crystal; symmetry; system; functional; remark; surface energy [J/m2]; expt.
TiCo2NiSi2; Pmn21; (100) surface, 5.4 Å film; LDA; doubtful: it includes the strain energy of another functional's geometry; 2.65; -
Fe1 Ge2 Na1 O6; No. 15; (110) facet, film 13.1 angstroms in thickness; PBEsol; not the ground state; 0.56; -
Al1 Fe2 Si1; No. 123; (110) facet, film 11.8 angstroms in thickness; MACE-MPA-0 (machine-learned potential); -; 1.78; -
C40 TiSi2; P6222; (11-20) surface, 6.2 Å film; r2SCAN; -; 1.89; -
Au1 Bi2 Y1; No. 129; (101) facet, film 8.3 angstroms in thickness; HSEsol; doubtful: it includes the strain energy of another functional's geometry; 0.71; -
Ni1 Rb2 Sb2; No. 63; (100) facet, film 7.3 angstroms in thickness; PBEsol; -; 0.17; -
plutonium oxyfluoride; No. 129; (100) facet, film 5.9 angstroms in thickness; r2SCAN; doubtful: it includes the strain energy of another functional's geometry; 0.77; -
Co1 Cu5 Ti6; No. 12; (001) facet, film 6.3 angstroms in thickness; LDA; doubtful: it includes the strain energy of another functional's geometry; 2.38; -
fcc palladium; -; (111) facet, film 13.4 angstroms in thickness; PBEsol; -; 1.71; Pd (fcc, Fm-3m): mean surface energy = 2.1 J/m²
Ag3 Au2 La3; No. 189; (10-10) facet, film 6.4 angstroms in thickness; optPBE-vdW; doubtful: it includes the strain energy of another functional's geometry; 1.10; -
Nb1 Ru3 Ta2; No. 123; (110) facet, film 4.3 angstroms in thickness; PBEsol; -; 2.59; -
Al1 B1 N1 P1; No. 156; (11-20) facet, film 7.9 angstroms in thickness; PBEsol; -; 1.43; -
Ni2 Pt1; No. 12; (010) facet, film 5.5 angstroms in thickness; PBEsol; -; 2.47; -
MgRh2Ni; I-4m2; (100) surface, 7.5 Å film; OFR2; doubtful: it includes the strain energy of another functional's geometry; 1.92; -
Nb1 Ta2 W3; No. 65; (010) facet, film 20.4 angstroms in thickness; PBEsol; -; 3.07; -
Ge2 Ni1 Pd2 V1; No. 11; (001) facet, film 14.4 angstroms in thickness; PET-OMat-S (machine-learned potential); -; 1.65; -